Calculated properties

Formula & System & Functional & Remark & Result \\
\hline
Σ51 (772)[1-10] symmetric tilt grain boundary in bcc Nb & - & r2SCAN + Landauer transport & this method missed its lab check & Sharvin-corrected specific resistance 0.617 fΩ m²; mean probability of electron backscattering at the interface 53.5 %; Landauer conductance per unit cross-sectional area 0.8674 ×10¹⁵ S/m² \\
the Σ51 (551)[1-10] symmetric tilt grain boundary in bcc Mo & - & PBEsol + Landauer transport & the same calculation in r2SCAN missed its lab check & Sharvin-corrected specific resistance 0.677 fΩ m²; mean probability of electron backscattering at the interface 45.0 %; Landauer conductance per unit cross-sectional area 0.6655 ×10¹⁵ S/m² \\
the Σ39 (752)[-111] symmetric tilt grain boundary in fcc Cu & - & PBEsol + Landauer transport & the same calculation in r2SCAN missed its lab check & Sharvin-corrected specific resistance 0.145 fΩ m²; mean probability of electron backscattering at the interface 14.3 %; Landauer conductance per unit cross-sectional area 0.9875 ×10¹⁵ S/m² \\
Ni occupying Al sites at an asymmetric grain boundary in CsCl-type NiAl (Σ = 27, misorientation 35.4°, boundary planes (1 -4 1) and (-11 -4 5)) & lowest arrangement found, 7.66 antisite atoms per nm² & PBEsol + Landauer transport & the same calculation in r2SCAN missed its lab check on pure metals' clean boundaries; may depend on the cell's size & Sharvin-corrected specific resistance 0.907 fΩ m²; ⟨R⟩ for electrons impinging from the (1 -4 1) grain 47.4 %; ⟨R⟩ for electrons impinging from the (-11 -4 5) grain 48.7 %; Landauer conductance per unit cross-sectional area 0.5298 ×10¹⁵ S/m² \\
C54 TiSi₂ (012) twin boundary & with a the shortest axis and c the longest & r2SCAN + Landauer transport & this method missed its lab check on pure metals' clean boundaries & Sharvin-corrected specific resistance 2.50 fΩ m²; mean probability of electron backscattering at the interface 59.3 %; Landauer conductance per unit cross-sectional area 0.2376 ×10¹⁵ S/m² \\
W/W via interface, bcc (110) on both sides, with 3.5 F atoms/nm² at the interface & listed from the bottom up, close-packed rows parallel & PBEsol + SOC + Landauer transport & the same calculation in r2SCAN missed its lab check on sharp joins of pure metals; an idealized interface & Sharvin-corrected specific resistance 0.802 fΩ m²; mean probability of electron backscattering at the interface 37.4 %; Landauer conductance per unit cross-sectional area 0.4669 ×10¹⁵ S/m² \\
junction of two Si-terminated CaF2-type CoSi₂(111) electrodes separated by a layer of O with an areal density of 27.8 atoms nm⁻² & listed from the bottom up, close-packed rows parallel, the two leads aligned & r2SCAN + Landauer transport & this method missed its lab check on sharp joins of pure metals; an idealized interface; may not be converged; tunneling, so only an order of magnitude; a lower structure may exist & Sharvin-corrected specific resistance 16500 fΩ m²; mean probability of electron backscattering at the interface 100 %; Landauer conductance per unit cross-sectional area 6.059e-05 ×10¹⁵ S/m² \\
Os-rich (2 1 0) antiphase boundary with displacement vector 1/2[1 -1 1] in CsCl-type OsAl & - & PBEsol + SOC + Landauer transport & the same calculation in r2SCAN missed its lab check on pure metals' clean boundaries; may not be converged & Sharvin-corrected specific resistance 1.93 fΩ m²; mean probability of electron backscattering at the interface 70.5 %; Landauer conductance per unit cross-sectional area 0.3648 ×10¹⁵ S/m² \\
hcp Hf (10-15)[1-210] symmetric tilt boundary & - & PBEsol + Landauer transport & the same calculation in r2SCAN missed its lab check & Sharvin-corrected specific resistance 2.94 fΩ m²; mean probability of electron backscattering at the interface 63.7 %; Landauer conductance per unit cross-sectional area 0.2170 ×10¹⁵ S/m² \\
Σ3 (441)/(225)[1-10] asymmetric tilt grain boundary in fcc Au & - & PBEsol + SOC + Landauer transport & the same calculation in r2SCAN missed its lab check & Sharvin-corrected specific resistance 0.133 fΩ m²; ⟨R⟩ for electrons impinging from the (441) grain 11.3 %; ⟨R⟩ for electrons impinging from the (225) grain 9.63 %; Landauer conductance per unit cross-sectional area 0.7888 ×10¹⁵ S/m² \\
the (221)[1-10] symmetric tilt grain boundary in C11b MoSi2 & - & r2SCAN + Landauer transport & this method missed its lab check on pure metals' clean boundaries; sensitive to the cell, as the crystal has few channels & Sharvin-corrected specific resistance 25.5 fΩ m²; mean probability of electron backscattering at the interface 74.8 %; Landauer conductance per unit cross-sectional area 0.02938 ×10¹⁵ S/m² \\
C40 TaSi2(0001) / 7 atomic planes of N-terminated rock-salt TiN(111) / C40 TaSi2(0001) junction & listed from the bottom up, matched at 3:7:3 surface cells, strained by up to 3%, each crystal's close-packed rows turned from the last one's by 17° then 17° & LAK + Landauer transport & the same calculation in r2SCAN missed its lab check on sharp joins of pure metals; an idealized interface & Sharvin-corrected specific resistance 6.50 fΩ m²; mean probability of electron backscattering at the interface 69.1 %; Landauer conductance per unit cross-sectional area 0.1063 ×10¹⁵ S/m² \\
asymmetric 46.4° grain boundary (12 -11 5)/(16 -3 -5) (Σ29) in fcc Al & - & LAK + Landauer transport & the same calculation in r2SCAN missed its lab check; a lower structure may exist & Sharvin-corrected specific resistance 0.323 fΩ m²; ⟨R⟩ for electrons impinging from the (12 -11 5) grain 29.5 %; ⟨R⟩ for electrons impinging from the (16 -3 -5) grain 32.4 %; Landauer conductance per unit cross-sectional area 0.9588 ×10¹⁵ S/m² \\
a fault with a vector of about [0.43 -0.36 0.5], which began as the Al-rich antiphase boundary on (2 1 0) with displacement vector 1/2[1 -1 1] in CsCl-type IrAl & - & LAK + Landauer transport & the same calculation in r2SCAN missed its lab check on pure metals' clean boundaries; it slid to another displacement vector as it relaxed & Sharvin-corrected specific resistance 5.62 fΩ m²; mean probability of electron backscattering at the interface 61.4 %; Landauer conductance per unit cross-sectional area 0.1092 ×10¹⁵ S/m² \\
Si-terminated fluorite NiSi2(111) / 4 atomic planes of hcp Ru(0001) / Si-terminated fluorite NiSi2(111) junction & listed from the bottom up, matched at 7:13:7 surface cells, strained by up to 2.2%, each crystal's close-packed rows turned from the last one's by 5° then 5°, the two leads aligned & LAK + Landauer transport & the same calculation in r2SCAN missed its lab check on sharp joins of pure metals; an idealized interface & Sharvin-corrected specific resistance 4.54 fΩ m²; mean probability of electron backscattering at the interface 72.4 %; Landauer conductance per unit cross-sectional area 0.1596 ×10¹⁵ S/m² \\
the MnP-type NiSi(010) / 7 atomic planes of N-terminated rock-salt TaN(111) / MnP-type NiSi(010) junction & listed from the bottom up, matched at 3:10:3 surface cells, strained by up to 2.3%, each crystal's close-packed rows turned from the last one's by 7° then 7° & r2SCAN + Landauer transport & this method missed its lab check on sharp joins of pure metals; an idealized interface; a layer is distorted or partly rebuilt & Sharvin-corrected specific resistance 8.05 fΩ m²; mean probability of electron backscattering at the interface 81.6 %; Landauer conductance per unit cross-sectional area 0.1014 ×10¹⁵ S/m² \\
the fcc Cu(111) / 6 atomic planes of rock-salt TiN(001) / fcc Cu(111) junction & listed from the bottom up, matched at 5:3:5 surface cells, strained by up to 2.3%, each crystal's close-packed rows turned from the last one's by 14° then 14°, the two leads aligned & PBEsol + Landauer transport & the same calculation in r2SCAN missed its lab check on sharp joins of pure metals; an idealized interface & Sharvin-corrected specific resistance 2.34 fΩ m²; mean probability of electron backscattering at the interface 72.3 %; Landauer conductance per unit cross-sectional area 0.3090 ×10¹⁵ S/m² \\
the Σ17 (223)[1-10] symmetric tilt grain boundary in CsCl-type RuAl & - & LAK + Landauer transport & the same calculation in r2SCAN missed its lab check on pure metals' clean boundaries & Sharvin-corrected specific resistance 0.941 fΩ m²; mean probability of electron backscattering at the interface 56.5 %; Landauer conductance per unit cross-sectional area 0.6003 ×10¹⁵ S/m² \\
complex stacking fault on (1 1 1) with displacement vector 1/6[1 1 -2] in L12 Al3Sc & - & PBEsol + Landauer transport & the same calculation in r2SCAN missed its lab check on pure metals' clean boundaries & Sharvin-corrected specific resistance 0.954 fΩ m²; mean probability of electron backscattering at the interface 34.3 %; Landauer conductance per unit cross-sectional area 0.3592 ×10¹⁵ S/m² \\
[1-10] symmetric tilt boundary Σ11(113) in FCC Ir & - & PBEsol + Landauer transport & the same calculation in r2SCAN missed its lab check & Sharvin-corrected specific resistance 0.281 fΩ m²; mean probability of electron backscattering at the interface 36.6 %; Landauer conductance per unit cross-sectional area 1.301 ×10¹⁵ S/m² \\
the Σ3 (552)/(112)[1-10] asymmetric tilt grain boundary in fcc Rh & - & PBEsol + Landauer transport & the same calculation in r2SCAN missed its lab check & Sharvin-corrected specific resistance 0.182 fΩ m²; ⟨R⟩ for electrons impinging from the (552) grain 28.8 %; ⟨R⟩ for electrons impinging from the (112) grain 29.9 %; Landauer conductance per unit cross-sectional area 1.612 ×10¹⁵ S/m² \\
(312) twin boundary in C11b WSi₂ & - & PBEsol + SOC + Landauer transport & the same calculation in r2SCAN missed its lab check on pure metals' clean boundaries; sensitive to the cell, as the crystal has few channels & Sharvin-corrected specific resistance 7.03 fΩ m²; mean probability of electron backscattering at the interface 50.1 %; Landauer conductance per unit cross-sectional area 0.07122 ×10¹⁵ S/m² \\
Σ19 (532)[-111] symmetric tilt grain boundary in bcc Ta & - & PBEsol + Landauer transport & the same calculation in r2SCAN missed its lab check; may depend on the cell's size & Sharvin-corrected specific resistance 0.622 fΩ m²; mean probability of electron backscattering at the interface 52.4 %; Landauer conductance per unit cross-sectional area 0.8430 ×10¹⁵ S/m² \\
hcp Ru(0001) / Zr-terminated P6/mmm Zr4Al3(10-10) junction & listed from the bottom up, matched at 14:3 surface cells, strained by up to 2.3%, close-packed rows parallel & LAK + Landauer transport & the same calculation in r2SCAN missed its lab check on sharp joins of pure metals; an idealized interface; a lower structure may exist & Sharvin-corrected specific resistance 3.27 fΩ m²; electron reflection coefficient R (mean), bottom Ru side incidence 88.6 %; mean reflection probability, electrons incident from upper Zr₄Al₃ 37.7 %; Landauer conductance per unit cross-sectional area 0.1930 ×10¹⁵ S/m² \\